Simulation summary

Formula	Space group	Case	Functional	Remark	Mean electron mass [m_e]
InGa4P2As3	Imm2	-3% biaxial strain in the (001) plane	r2SCAN	-	0.08
Ca2ScTaO6	P4/mmm, #123	-	mBJ	doubtful	0.55
Ga6AlInAs7Sb	Cm, #8	-1.5% uniaxial deformation along [001]	r2SCAN	-	0.06
CoTiO3	Pnma, #62	-	r2SCAN	-	1.31
Cs2H4AsPO8	C2, #5	-	PBEsol	-	0.60
Pb4H6Cl10Si4	P-1, #2	-3.6% strain along the [100] axis, no transverse cell relaxation	rVV10	-	0.75
CdHfSi2O7	C2, #5	-	HSE06	-	0.49
LiCd2AlSe4	I-4, #82	-	r2SCAN	-	0.19
BeHgSi2As4	I-4, #82	-	LDA	doubtful	0.09
H2InCl5	P1	-	r²SCAN+D3(BJ)	-	0.80
Ge5S2SeTe2	R-3m, #166	-	r2SCAN	doubtful: the gap is so narrow that the bands may be inverted	0.12
CsScMnBr6	P312, #149	-	r2SCAN	-	2.77